First-principles data

| Compound | Case | Theory | Remark | Result |
|---|---|---|---|---|
| amorphous InGaZnO4 of low density (4.75 g/cm³) | Zn atom (bonded to 3 O; 3.40 Å from the defect) at interstitial H (charge -1; as a hydroxyl; nearest metals Zn at 2.4 Å, In at 2.7 Å, Ga at 3.0 Å, Zn at 3.4 Å and Zn at 4.0 Å) | LAK on r²SCAN geometries | such values missed their lab check; a learned potential made the glass; metals trap two of the electrons, and in HSE06 such forms are almost never as stable as charge +1; includes a lasting rearrangement of the glass | ⁶⁷Zn quadrupolar coupling constant C_Q 47.0 MHz |
| amorphous InZnO_x (In/Zn = 1/5) | Zn atom (bonded to 5 O at 1.98 to 2.21 Å), quenched structure 1, no defects | r²SCAN with semicore states | such values missed their lab check; a learned potential made the glass; the sign means little, as η is near 1 | ⁶⁷Zn quadrupolar coupling constant C_Q -20.5 MHz |
| amorphous Ga-Zn oxide (Ga:Zn = 1:2) | Zn atom (bonded to 4 O; 2.50 Å from the defect) at interstitial H (charge +1; as a hydroxyl; nearest metals Ga at 2.4 Å, Zn at 2.5 Å, Zn at 2.5 Å, Zn at 2.6 Å and Zn at 2.8 Å) | r²SCAN | such values missed their lab check; a learned potential made the glass; includes a lasting rearrangement of the glass | ⁶⁷Zn quadrupolar coupling constant C_Q -5.2 MHz; EFG tensor asymmetry 0.78 |
| amorphous InZnO_x (In/Zn = 1/3) | Zn atom (bonded to 4 O; 3.90 Å from the defect) at interstitial H (charge -1; as H on metal; nearest metals Zn at 1.7 Å, Zn at 1.7 Å, In at 2.6 Å, Zn at 2.8 Å and Zn at 3.0 Å) | HSE06 on r²SCAN geometries | such values missed their lab check; a learned potential made the glass; usually not the lowest form at this charge; includes a lasting rearrangement of the glass | ⁶⁷Zn quadrupolar coupling constant C_Q 19.2 MHz |
| amorphous 1:1:4 indium-gallium-zinc oxide | Zn atom (bonded to 3 O and 1 H; to 4 O without the defect; 1.71 Å from the defect) at an O vacancy holding two H (charge 0; as two H on metals; the missing O was bonded to 1 Ga and 2 Zn; nearest metals Zn at 1.8 Å, Zn at 1.9 Å, Ga at 2.4 Å, Zn at 3.3 Å and Ga at 3.3 Å) | r²SCAN | such values missed their lab check; a learned potential made the glass | ⁶⁷Zn quadrupolar coupling constant C_Q -19.4 MHz; EFG tensor asymmetry 0.56 |
| amorphous 1:3:6 indium-gallium-zinc oxide | Zn atom (bonded to 4 O; to 5 O without the defect; 2.01 Å from the defect) at an O vacancy holding one H (charge -1; as H on metal; the missing O was bonded to 1 Ga and 3 Zn; nearest metals Ga at 1.7 Å, Zn at 2.0 Å, Zn at 2.7 Å, Zn at 3.1 Å and Zn at 3.2 Å) | LAK on r²SCAN geometries | such values missed their lab check; a learned potential made the glass; it may ionize in a larger cell; metals trap two of the electrons, and in HSE06 such forms are almost never as stable as charge +1; the sign means little, as η is near 1 | ⁶⁷Zn quadrupolar coupling constant C_Q -31.5 MHz |
| amorphous 3:1:2 indium-gallium-zinc oxide | Zn atom (neighbours O at 1.95, 1.96, 2.00 and 2.08 Å; nearest metal Zn at 2.97 Å; 2.32 Å from the defect) at interstitial H (charge +1; as a hydroxyl; nearest metals Zn at 2.3 Å, Zn at 2.3 Å, In at 2.6 Å, In at 2.9 Å and In at 3.0 Å) | LAK on r²SCAN geometries | such values missed their lab check; a learned potential made the glass | ⁶⁷Zn quadrupolar coupling constant C_Q 28.1 MHz; EFG tensor asymmetry 0.19 |
| amorphous InZnO_x (In/Zn = 2/1) | Zn atom (bonded to 4 O at 1.91 to 2.05 Å), quenched structure 1, no defects | LAK on r²SCAN geometries | such values missed their lab check; a learned potential made the glass | ⁶⁷Zn quadrupolar coupling constant C_Q 19.7 MHz |
| amorphous 1:1:2 indium-gallium-zinc oxide | Zn atom (bonded to 4 O at 1.92 to 2.01 Å), quenched structure 1, no defects | LAK on r²SCAN geometries | such values missed their lab check; a learned potential made the glass | ⁶⁷Zn quadrupolar coupling constant C_Q 20.8 MHz |
| amorphous 2:1:1 indium-gallium-zinc oxide | Zn atom (bonded to 4 O at 1.98 to 2.08 Å), quenched structure 5, no defects | r²SCAN with semicore states | such values missed their lab check; a learned potential made the glass | ⁶⁷Zn quadrupolar coupling constant C_Q 13.3 MHz |
| amorphous InZnO_x (In/Zn = 1/2) | Zn atom (bonded to 5 O; to 4 O without the defect; 3.62 Å from the defect) at an O vacancy (charge 0; the missing O was bonded to 2 In and 3 Zn; nearest metals Zn at 2.0 Å, In at 2.0 Å, Zn at 2.1 Å, In at 2.2 Å and Zn at 2.5 Å) | HSE06 on r²SCAN geometries | such values missed their lab check; a learned potential made the glass; it may ionize in a larger cell | ⁶⁷Zn quadrupolar coupling constant C_Q -11.9 MHz |